DFT results

Formula; Space group; Functional; Result
Na2TlSb; Fm-3m; hybrid DFT (HSE06); calculated Eg 0.79 eV
ScTaO₂F₄; Amm2, no. 38; hybrid DFT (HSE06); calculated min. direct gap 4.85 eV